Zr2NbTe6 [C2/m, monoclinic], isolated sheet, 1L nanosheet
functional: PET-MAD-S 1.6 (machine-learned potential)
remark: doubtful: it includes the strain energy of another functional's geometry
E_form: -0.85 eV atom⁻¹

Cr5Al [Cmmm, orthorhombic]
functional: PBEsol
remark: doubtful
E_form: 0.02 eV atom⁻¹

TaW5Mo6 [Immm, orthorhombic]
functional: r2SCAN
E_form: -0.06 eV atom⁻¹

Zr8ZnCd3O2 [P1, triclinic]
functional: SevenNet-0 (machine-learned potential)
remark: doubtful: it relaxed to a cell whose proportions differ from the given one's by over 8%
E_form: -0.64 eV atom⁻¹